First-principles data

Crystal; Symmetry; System; Functional; Result
ZrO2; Pca21; (100) surface, 10.6 Å film; DFT-PBE; "mean nearest-neighbour distance 2.024 angstrom; geometric slab thickness excluding atomic radii 10.27 angstrom; shortest interatomic contact 1.984 angstrom"
CaZn2Si2; Imm2; (100) surface, 6.1 Å film; DFT-PBE; "mean nearest-neighbour distance 2.611 angstrom; geometric slab thickness excluding atomic radii 4.519 angstrom; shortest interatomic contact 2.407 angstrom"
zinc-blende CdS; F-43m; (110) surface, 8.4 Å film; DFT-PBE; "mean nearest-neighbour distance 2.499 angstrom; geometric slab thickness excluding atomic radii 6.606 angstrom; shortest interatomic contact 2.482 angstrom"
NbTaC(11-20) surface; P3m1; 6.3 Å film; DFT-PBE; "mean nearest-neighbour distance 2.115 angstrom; geometric slab thickness excluding atomic radii 4.576 angstrom; shortest interatomic contact 2.078 angstrom"
fcc cobalt metal(1 1 1) surface; -; 12.2 Å film; DFT-PBE; "mean nearest-neighbour distance 2.450 angstrom; geometric slab thickness excluding atomic radii 10.10 angstrom; shortest interatomic contact 2.439 angstrom"
Cd5MgS5Se(10-10) surface; P31m; 12.4 Å film; DFT-r2SCAN; "mean nearest-neighbour distance 2.486 angstrom; geometric slab thickness excluding atomic radii 10.80 angstrom; shortest interatomic contact 2.420 angstrom"
orthorhombic Ag3Sn(0 0 1) surface; -; 10.5 Å film; DFT-PBE; "mean nearest-neighbour distance 2.927 angstrom; geometric slab thickness excluding atomic radii 8.615 angstrom; shortest interatomic contact 2.893 angstrom"
ordered PtGe0.5Si0.5(1 0 0) surface; Pmn21; 3.7 Å film; DFT-PBE; "mean nearest-neighbour distance 2.458 angstrom; geometric slab thickness excluding atomic radii 2.994 angstrom; shortest interatomic contact 2.417 angstrom"
TaWSe4; C2/m; nanosheet, 2 layers; PBE+D3(BJ); "mean nearest-neighbour distance 2.552 angstrom; thickness between the outermost atoms 9.738 angstrom; average layer-to-layer distance 6.330 angstrom"
AlN; F-43m; (110) surface, 7.8 Å film; DFT-r2SCAN; "mean nearest-neighbour distance 1.836 angstrom; geometric slab thickness excluding atomic radii 6.140 angstrom; shortest interatomic contact 1.779 angstrom"
Cr3Te2Se(11-20) surface; P-6m2; 7.6 Å film; DFT-PBEsol; "mean nearest-neighbour distance 2.636 angstrom; geometric slab thickness excluding atomic radii 6.189 angstrom; shortest interatomic contact 2.522 angstrom"
Ag2InSn; P21/m; (010) surface, 4.9 Å film; DFT-PBEsol; "mean nearest-neighbour distance 2.863 angstrom; geometric slab thickness excluding atomic radii 2.890 angstrom; shortest interatomic contact 2.852 angstrom"
copper diphosphide(0 0 1) surface; P21/c; 3.5 Å film; DFT-PBE; "mean nearest-neighbour distance 2.210 angstrom; geometric slab thickness excluding atomic radii 1.725 angstrom; shortest interatomic contact 2.153 angstrom"
Y2CoAgBi2(11-20) surface; R3m; 7.0 Å film; DFT-PBEsol; "mean nearest-neighbour distance 2.702 angstrom; geometric slab thickness excluding atomic radii 5.303 angstrom; shortest interatomic contact 2.560 angstrom"
Mo3TlTe3(0001) surface; P63/m; 4.6 Å film; DFT-PBEsol; "mean nearest-neighbour distance 2.740 angstrom; geometric slab thickness excluding atomic radii 2.473 angstrom; shortest interatomic contact 2.557 angstrom"
GeSSe; P3m1; sheet, 3 layers; PBE+D3(BJ); "mean nearest-neighbour distance 2.478 angstrom; thickness between the outermost atoms 14.61 angstrom; average layer-to-layer distance 5.847 angstrom"